Within LAK on r2SCAN geometries, an O atom (bonded to 2 In, 1 Ga and 1 Zn at 1.87 to 2.39 Å) in low-density amorphous InGaZnO4 (5.24 g/cm³) (defect-free, quenched sample 6) (remark: such values missed their lab check; a learned potential made the glass) is found to have a quadrupole coupling C_Q of ¹⁷O of -3.48 MHz.